First-principles data

| Compound | Symmetry | Case | Theory | Result |
|---|---|---|---|---|
| MgAu₂ | #139 | (1 1 0)-oriented surface | r2SCAN | surface energy 0.78 J/m2 |
| Re₂Pd₂Ag | #164 | - | r2SCAN | net magnetic moment 0.00 μB/atom |